Computed values

Crystal  Symmetry  Case  Functional  Substitution energy E_sub [eV]
ordered MnP0.25As0.75  #6  Fe_Mn (site 2 of 4), 1 in every 16 substituted  MACE-MPA-0 (machine-learned potential)  0.4